Calculated properties

Compound	System	Functional	Remark	Result
attack of aqueous F⁻, accompanied by NH4⁺, on SiO2 (modeled by the Si(OSiH3)F2-OSiH3 cluster) with rupture of the Si–O bond	associative route in 1 M pre-associated etchant with 3 extra explicit solvent waters	r²SCAN-D4/SMD//B3LYP-D4	this method missed its lab check; in ωB97M-V/SMD it lies below a neighboring minimum, so is no barrier from that side	free energy of the Si–F bond-forming transition state TS1 relative to the isolated reactants at 25 °C 12.3 kJ/mol; ΔG_TS4 relative to the sum of the isolated reactants (Si-O scission, T = 25 °C) 26.2 kJ/mol
the aqueous cleavage of the Ge-O bond of Ge(OGeH3)(OH)2-OGeH3 (a cluster model of GeO2) by water	3 further explicit waters, in pure water, associative path	ωB97M-V/C-PCM//B3LYP-D4	this method missed its lab check; in ωB97M-V/SMD it lies below a neighboring minimum, so is no barrier from that side	free energy of the Ge–O bond-forming transition state TS1 relative to the isolated reactants at 25 °C 33.1 kJ/mol; ΔG‡ of TS2 (2 H transfers) measured from the separated reactants at 25 °C 63.4 kJ/mol; ΔG‡ for H transfer via TS3 measured from the separated reactants at 25 °C 55.3 kJ/mol
NH3-mediated Ge–Si bond scission in the SiGe model cluster Ge(SiH3)(OH)2-SiH3 in water	with 3 extra water molecules treated explicitly, 1 mol L⁻¹ etchant, direct pathway involving no adduct	r²SCAN-D4/SMD//B3LYP-D4	this method missed its lab check; no saddle was found, so a constrained structure stands in for it	G(TS1) − G(separated reactants) for Ge-N formation and Ge-Si cleavage at 25 °C 137.0 kJ/mol
aqueous cleavage of the Si-O bond of SiH2(OH)-OSiH3 (a cluster model of hydrogen silsesquioxane) by acid hydrolysis with H3O⁺	microsolvated by 3 extra waters, 1 mol/L etchant, associative route	LC-ωPBE-D3(BJ)/SMD//B3LYP-D4	this method missed its lab check; in ωB97M-V/SMD it lies below a neighboring minimum, so is no barrier from that side; probably too high, as the hydronium must stay beside the bond	Gibbs free energy difference ΔG at 25 °C of transition state 1 (Si-O formation accompanied by H transfer) with respect to the sum of the isolated reactants 79.2 kJ/mol; free energy of the second transition state (Si–O bond breaking and hydrogen transfer) with respect to the isolated reactants at 25 °C 75.4 kJ/mol